Q: What does PET-OMat-S (machine-learned potential) give for ordered NiGe0.5Si0.5 [Pmc2_1] (remark: without LO-TO splitting)?
A: The highest phonon wavenumber at q = 0 (without LO–TO splitting) is 363 cm^-1.

Task: estimate the LDA result for the (10-10) surface of MoGe [P6/mmm] (15.6 Å film) (remark: doubtful: it includes the strain energy of another functional's geometry).
Answer: surface energy σ 2.07 J/m^2

Task: estimate the r²SCAN result for a neutral vacancy on the oxygen sublattice (V_O) (site 2 of 6) in BiMg2Sb3O12 [Cmm2] (supercell of 36 atoms).
Answer: average outward breathing displacement of the defect's nearest neighbours 0.026 Å and largest displacement of a host atom 0.262 Å

Q: What does PET-MAD-S 1.6 (machine-learned potential) give for a neutral aluminum-on-copper antisite defect (Al_Cu) in intermetallic PtCuAl3 [P3m1] (supercell size: 30 atoms, reference: pure elements)?
A: The formation enthalpy is 1.22 eV.

Q: What does r²SCAN give for a neutral selenium-on-tin antisite defect (Se_Sn) (next to 2 S and 4 Se) in Sn3TiS4Se4 [C2/m] (supercell size: 24 atoms, reference: pure elements) (remark: doubtful: it includes the strain energy of another functional's geometry)?
A: The formation enthalpy is 1.89 eV.

Q: What does PET-OMAD-S+D3(BJ) (machine-learned potential) give for a sheet of In2TeSe [R3m] (1 layer)?
A: The formation energy from the elements is -0.19 eV per atom.

Task: estimate the GGA-PBEsol result for a (11-20) slab of titanium arsenide [P6_3/mmc] (7.2 Å thin film).
Answer: surface energy σ 1.58 J/m^2

Task: estimate the PET-OMat-S+D3(BJ) (machine-learned potential) result for Sb4SeTe5 [C2/m].
Answer: Hill shear modulus 16.08 GPa, Young's modulus (Voigt–Reuss–Hill average) 41.24 GPa and Poisson's ratio (Hill) 0.282

Q: What does GGA-PBEsol give for a (11-20) slab of rhombohedral germanium monotelluride (10.4 Å thin film)?
A: The ionization energy is 4.71 eV.

Task: estimate the GGA-PBEsol result for a (010) slab of nickel germanide [Pmmn] (6.7 Å thin film).
Answer: WF 4.45 eV

Task: estimate the LDA result for WTaSSe3 [P3m1] (remark: doubtful).
Answer: near-Fermi-level density of states (DOS, window half-width ≈ 0.4 eV) 0.358 states/eV per atom

Q: What does r²SCAN give for the (11-20) surface of TaVN2 [P-6m2] (4.3 Å film)?
A: The near-Fermi-level density of states (DOS, window half-width ≈ 0.2 eV) is 0.322 states/eV per atom, the electron spin polarization in an energy window around EF is 30.24 % and the largest on-site spin moment is 1.104 μB.

Q: What does LDA give for the (110) surface of BN [F-43m] (5.1 Å film)?
A: The conduction band minimum below the vacuum level is 4.38 eV.
As measured, BN (cubic, F-43m) has an electron affinity of -0.3 eV.

Task: estimate the r²SCAN result for LaSbTe [P4/nmm] (remark: doubtful).
Answer: near-Fermi-level density of states (DOS, window half-width ≈ 0.4 eV) 0.162 states/eV per atom

Q: What does GGA-PBE give for the (11-20) surface of CoNiSi2As2 [R3m] (8.2 Å film)?
A: The near-Fermi-level density of states (DOS, window half-width ≈ 0.2 eV) is 0.423 states/eV per atom.

Q: What does CHGNet 0.3.0+D3(BJ) (machine-learned potential) give for a sheet of CdI2-type MgI2 [P-3m1] (1 layer)?
A: The cleavage energy Ecl is 0.27 J/m^2.

Q: What does PBEsol+D3(BJ) give for a neutral vacancy on the tellurium sublattice (V_Te) in BeTeO4 [I-4] (supercell of 30 atoms)?
A: The total spin magnetic moment of the cell is 2 μB and the largest on-site spin moment is 0.393 μB.

Task: estimate the vdW-DF2 result for B substituting for C (site 3 of 3) in Si5C3Ge2 [R3m] (16.7% B).
Answer: near-Fermi-level density of states (DOS, window half-width ≈ 0.4 eV) 0.199 states/eV per atom

Q: What does PW91 give for a (001) slab of intermetallic W2Mo [Fmmm] (6.7 Å thin film)?
A: The computed bandgap is 0.00 eV.

Task: estimate the GGA-PBEsol result for a (10-10) film of SnCu (about 11 Å thick, with Al for the outermost Sn) (remark: doubtful).
Answer: near-Fermi-level density of states (DOS, window half-width ≈ 0.2 eV) 0.443 states/eV per atom

Task: estimate the PBE+D3 result for a (010) slab of ordered Ga0.5Al0.5P [Pmc2_1] (6.7 Å thin film) (remark: doubtful: it includes the strain energy of another functional's geometry).
Answer: surface energy σ 0.82 J/m^2

Q: What does GGA-PBE give for a neutral vacancy on the hafnium sublattice (V_Hf) (site 3 of 3) in HfSiC2 [P3m1] (supercell size: 36 atoms, reference: pure elements)?
A: The formation enthalpy is 7.88 eV.

Task: estimate the PBE+U result for a (110) slab of chalcopyrite copper gallium selenide (4.0 Å thin film).
Answer: conduction band minimum below the vacuum level 3.83 eV
Measurements on CuGaSe2 (I-42d) find an electron affinity of 4 eV.

Task: estimate the PBE0@PBE result for a sheet of Si2AsP.
Answer: computed bandgap 3.10 eV

Q: What does SCAN give for a (010) slab of sodium zinc sulfide (Na2Zn2S3) [P2_1/c] (10.6 Å thin film) (remark: doubtful: it includes the strain energy of another functional's geometry)?
A: The surface energy σ is 0.46 J/m^2.

Task: estimate the HSE result for a (110) slab of rock-salt lead(II) sulfide (10.6 Å thin film).
Answer: conduction band minimum below the vacuum level 4.16 eV
Experiment gives PbS (Fm-3m) an electron affinity of 4.6 eV (300 K).

Task: estimate the vdW-DF result for B2NP [R3m] (remark: doubtful: it includes the strain energy of another functional's geometry).
Answer: formation energy from the elements -0.35 eV per atom

Q: What does PBEsol+D3(BJ) give for a cadmium dopant on an indium site (Cd_In) (site 1 of 5) in indium gallium phosphide (In5GaP6) [Pm] (1 of 10 replaced) (remark: doubtful: it includes the strain energy of another functional's geometry)?
A: The substitutional energy is 0.98 eV.

Task: estimate the GGA-PBE result for a bromine dopant on a tellurium site (Br_Te) in indium monotelluride-II (1 of 16 replaced).
Answer: cell length a 6.309 Å, average distance from the impurity site to the 6 nearest atoms 3.222 Å and volume change per atom 1.008 %

Task: estimate the LDA result for a 2D form of indium(III) sulfide [R-3m] (layer count 1).
Answer: conduction band minimum below the vacuum level 6.06 eV

Q: What does GGA-PBEsol give for Fe2AsI [P-6m2]?
A: The average volume per atom is 17.9 A^3/atom.

Q: What does GGA-PBE give for AuInSn [C2/m]?
A: The shortest interatomic distance d_min is 2.852 Å.